Compound & System & Theory & Remark & Result \\
\hline
gaseous MnCl3 & name: manganese trichloride & CCSD(T)//ωB97X-D3(BJ) & not checked against measurements & vertical ionization energy 11.22 eV; adiabatic ionization potential with rearrangement of the cation 10.30 eV; EA_v 4.08 eV; adiabatic electron affinity 4.79 eV \\
gaseous PH(tBu) & name: (tert-butyl)hydridophosphorus & r2SCAN-D4//ωB97X-D3(BJ) & not checked against measurements & vertical ionization energy 8.70 eV; adiabatic ionization potential with rearrangement of the cation 6.61 eV; EA_v 0.88 eV; adiabatic electron affinity 0.98 eV; VDE (anion) 0.99 eV \\
gaseous BMe2Et & name: ethyldimethylborane & PBE0-D3(BJ)//ωB97X-D3(BJ) & - & vertical ionization energy 10.08 eV; adiabatic ionization energy 9.13 eV \\
gaseous ZnMe(SH) & name: methyl(sulfanyl)zinc & CCSD(T)//ωB97X-D3(BJ) & not checked against measurements & vertical ionization energy 9.52 eV; adiabatic ionization energy 9.37 eV; adiabatic electron affinity 0.01 eV; VDE (anion) 0.92 eV \\
gaseous GeH2(OH)2 & name: dihydroxygermane & B2GP-PLYP-D3(BJ)//ωB97X-D3(BJ) & not checked against measurements & vertical ionization energy 11.46 eV; adiabatic ionization energy 10.64 eV \\
gaseous HfCl3(NSi2H6) & name: trichloro(disilylamido)hafnium & ωB97M-V//ωB97X-D3(BJ) & not checked against measurements & vertical ionization energy 10.28 eV; adiabatic ionization energy 9.52 eV; EA_v 0.28 eV; adiabatic electron affinity 1.00 eV; VDE (anion) 2.29 eV \\
gaseous SnF(NH2) & name: amidofluorotin & PBE0-D3(BJ)//ωB97X-D3(BJ) & not checked against measurements & vertical ionization energy 9.76 eV; adiabatic ionization energy 8.99 eV; EA_v 0.29 eV; adiabatic electron affinity 0.59 eV; VDE (anion) 1.12 eV \\
gaseous Mo(EtCp)(CO) & name: carbonyl(ethylcyclopentadienyl)molybdenum & B2GP-PLYP-D3(BJ)//ωB97X-D3(BJ) & spin-contaminated & vertical ionization energy 6.53 eV \\
gaseous TiEtCl & name: chloro(ethyl)titanium & r2SCAN-D4//ωB97X-D3(BJ) & not checked against measurements; not a one-electron transition, so may not be a spectrum's first strong band & vertical ionization energy 7.06 eV \\
gaseous BCl(PH3) & name: chloro(phosphine)boron & ωB97M-V//ωB97X-D3(BJ) & not checked against measurements; a ground state's spin is unsure; the neutral has a lower form & vertical ionization energy 9.11 eV; adiabatic ionization energy 7.11 eV; adiabatic electron affinity (AEA) for forming the rearranged anion 2.98 eV \\
gaseous SiH(NCO) & name: hydrido(isocyanato)silicon & ωB97M-V//ωB97X-D3(BJ) & not checked against measurements & vertical ionization energy 9.14 eV; adiabatic ionization energy 8.79 eV; EA_v 0.90 eV; adiabatic electron affinity 1.09 eV; VDE (anion) 1.23 eV \\
gaseous CrO2Br2 & name: dibromodioxochromium & CCSD(T)//ωB97X-D3(BJ) & not checked against measurements; spin-contaminated & vertical ionization energy 11.27 eV \\
gaseous TeMe(NHMe) & name: methyl(methylamido)tellurium & r2SCAN-D4//ωB97X-D3(BJ) & not checked against measurements & vertical ionization energy 7.84 eV; adiabatic ionization energy 7.14 eV \\
gaseous VO2F & name: fluorodioxovanadium & PBE0-D3(BJ)//ωB97X-D3(BJ) & not checked against measurements; the double hybrid and the other functionals disagree & vertical ionization energy 11.72 eV; adiabatic ionization energy 11.25 eV; VDE (anion) 3.19 eV \\
gaseous CuCp(thf) & name: (cyclopentadienyl)(tetrahydrofuran)copper & PBE0-D3(BJ)//ωB97X-D3(BJ) & not checked against measurements & vertical ionization energy 6.80 eV \\
gaseous SnMeBr & name: bromo(methyl)tin & PBE0-D3(BJ)//ωB97X-D3(BJ) & not checked against measurements & vertical ionization energy 8.57 eV; adiabatic ionization energy 8.32 eV; EA_v 1.11 eV; adiabatic electron affinity 1.28 eV; VDE (anion) 1.35 eV \\
gaseous Mo(OH)2 & name: dihydroxomolybdenum & r2SCAN-D4//ωB97X-D3(BJ) & not checked against measurements & vertical ionization energy 7.99 eV; adiabatic ionization energy 7.02 eV; EA_v 0.43 eV; adiabatic electron affinity 0.52 eV; VDE (anion) 0.60 eV \\
gaseous V(OMe)4 & name: tetramethoxovanadium & B2GP-PLYP-D3(BJ)//ωB97X-D3(BJ) & not checked against measurements & vertical ionization energy 6.72 eV; adiabatic ionization energy 6.22 eV; EA_v 0.11 eV; adiabatic electron affinity 1.03 eV; VDE (anion) 1.67 eV \\
gaseous H2NO & name: aminoxyl radical & PBE0-D3(BJ)//ωB97X-D3(BJ) & not checked against measurements & vertical ionization energy 9.84 eV; adiabatic ionization energy 9.36 eV; adiabatic electron affinity -0.10 eV; VDE (anion) 0.53 eV \\
gaseous IrF3(OH) & name: trifluoro(hydroxo)iridium & PBE0-D3(BJ)//ωB97X-D3(BJ) & not checked against measurements; includes a large, rough spin-orbit shift & vertical ionization energy 11.39 eV \\
gaseous ZrF4(NCMe) & name: (acetonitrile)tetrafluorozirconium & ωB97M-V//ωB97X-D3(BJ) & not checked against measurements; probably too low, as the hole spreads too widely & vertical ionization energy 13.33 eV \\
gaseous SiH2(tBu) & name: (tert-butyl)dihydridosilicon & r2SCAN-D4//ωB97X-D3(BJ) & not checked against measurements & vertical ionization energy 8.00 eV; adiabatic ionization energy 6.95 eV; EA_v 0.62 eV; VDE (anion) 1.65 eV \\
gaseous Ni(MeCp)(OH) & name: hydroxo(methylcyclopentadienyl)nickel & B2GP-PLYP-D3(BJ)//ωB97X-D3(BJ) & not checked against measurements & vertical ionization energy 8.30 eV; adiabatic ionization energy 8.01 eV \\
gaseous C2F5Cl & name: chloropentafluoroethane & ωB97M-V//ωB97X-D3(BJ) & - & vertical ionization energy 12.85 eV; adiabatic ionization energy 11.87 eV \\
gaseous BH2(OSiMe3) & name: (trimethylsiloxy)borane & ωB97M-V//ωB97X-D3(BJ) & not checked against measurements & vertical ionization energy 10.30 eV; adiabatic ionization energy 9.54 eV \\
gaseous Ir(acac)3 & name: tris(acetylacetonato)iridium & PBE0-D3(BJ)//ωB97X-D3(BJ) & not checked against measurements & vertical ionization energy 6.68 eV; adiabatic ionization energy 6.51 eV \\
gaseous Ag(OH) & name: hydroxosilver & CCSD(T)//ωB97X-D3(BJ) & not checked against measurements & vertical ionization energy 9.25 eV; adiabatic ionization energy 8.99 eV; EA_v 1.08 eV; adiabatic electron affinity 1.15 eV; VDE (anion) 1.23 eV \\
gaseous PtMe(cod) & name: (1,5-cyclooctadiene)(methyl)platinum & B2GP-PLYP-D3(BJ)//ωB97X-D3(BJ) & not checked against measurements & vertical ionization energy 6.23 eV; adiabatic ionization energy 5.84 eV; EA_v 0.71 eV; adiabatic electron affinity (AEA) for forming the rearranged anion 1.32 eV; vertical detachment energy of the rearranged anion 2.27 eV \\
gaseous Cu(acac)(CO) & name: (acetylacetonato)(carbonyl)copper & B2GP-PLYP-D3(BJ)//ωB97X-D3(BJ) & not checked against measurements & vertical ionization energy 8.44 eV; adiabatic ionization energy 8.07 eV \\
gaseous Si(CF3)F2 & name: difluoro(trifluoromethyl)silicon & B2GP-PLYP-D3(BJ)//ωB97X-D3(BJ) & not checked against measurements & vertical ionization energy 10.20 eV; adiabatic ionization energy 8.89 eV; EA_v 1.82 eV; VDE (anion) 3.37 eV \\
gaseous GaMe(NMe3) & name: methyl(trimethylamine)gallium & ωB97M-V//ωB97X-D3(BJ) & not checked against measurements & vertical ionization energy 6.89 eV; adiabatic ionization energy 6.40 eV \\
gaseous GaH2(NHMe) & name: dihydrido(methylamido)gallium & PBE0-D3(BJ)//ωB97X-D3(BJ) & - & vertical ionization energy 8.78 eV \\